1. MgCdSe2 (space group P3m1), (11-20) surface, 4.3 Å film: GGA-PBEsol computed smallest direct gap 2.540 eV
2. barium niobium titanium oxide (Ba2NbTiO6) (space group P4/mmm), potassium substituting for barium (K_Ba), 1 of 6 replaced: GGA-PBE cell parameter a 4.082 Å, c-axis length 8.131 Å, mean dopant–neighbour distance over the 12 closest atoms 2.898 Å, volume change per atom -0.628 %
3. Al4P3As (space group R3m), neutral arsenic interstitial (As_i), 48-site supercell: GGA-PBEsol maximum displacement of a host atom from its unrelaxed position 0.867 Å
4. rubidium potassium nickel fluoride (RbKNiF6) (space group F-43m): GGA-PBEsol bulk modulus 21 GPa
5. Mg2HfSiO6 (space group R3), neutral magnesium on the silicon site (Mg_Si), 40-site supercell: PBE+rVV10L total spin moment m_s of the cell 1.998 Bohr magnetons, largest on-site spin moment 0.153 Bohr magnetons
6. 4H-Ag (0001) (space group P63/mmc), 16.5 Å thick film: SCC-DFTB (tight binding) surface formation energy 1.06 J/m^2 [expt.: Ag (Fm-3m): mean surface energy 1.14 J/m² (crystal-vapour)]
7. Bi2Sb2SeTe5, Ge substituting for Sb in a sheet, 1 in 4: PBEsol+D3(BJ) (remark: doubtful: it includes the strain energy of another functional's geometry) substitution energy 0.54 eV
8. ZrTiNO (space group R3m): SevenNet-0 (machine-learned potential) C44 83.08 GPa, ν_VRH 0.364
9. Zr2CS MAX phase (space group P63/mmc), neutral Zr vacancy, 32-atom cell, from the pure elements: GGA-PBE defect formation enthalpy ΔH_f 4.60 eV
10. indium gallium selenide (InGaSe3) (space group R32), aluminum substituting for gallium (Al_Ga), 1 of 6 replaced: GGA-PBEsol (remark: doubtful: the average over energy may be far from the value at the Fermi level itself, and can even change the other way) DOS near E_F (about ±0.4 eV) 0.249 states/eV per atom
11. gallium aluminum nitride (GaAlN2) (space group P3m1), (11-20)-oriented surface, 4.7 Å thick film: GGA-PBEsol E_vac − E_VBM 5.52 eV
12. Ti-Mo compound TiMo (space group P21/m), (001)-oriented surface, 20.2 Å thick film: GGA-PBE average distance from each atom to its closest neighbor 2.608 Å, slab thickness between the outermost nuclei 18.63 Å, smallest interatomic separation 2.456 Å